Ga2O3 in the amorphous state, Ga atom (neighbours O at 1.86, 1.87, 1.88 and 1.92 Å; nearest metal Ga at 2.87 Å; 2.36 Å from the defect) at an O vacancy holding two H (charge +1; as one H on metal and a hydroxyl; the missing O was bonded to 3 Ga; nearest metals Ga at 2.0 Å, Ga at 2.2 Å, Ga at 2.6 Å, Ga at 2.7 Å and Ga at 2.9 Å) / HSE06 on r²SCAN geometries (remark: not checked against measurements; a learned potential made the glass; this method's Ga and In couplings were 30 to 70% too small in two measured radicals; the isotropic part lacks core polarization; this form is never the stable one in HSE06) / isotropic hyperfine parameter for ⁶⁹Ga 188 MHz / smallest-magnitude ⁶⁹Ga A-tensor principal value 176 MHz / ⁶⁹Ga hyperfine coupling Ayy (intermediate-magnitude principal value) 180 MHz / principal value of A(⁶⁹Ga) with the largest magnitude 208 MHz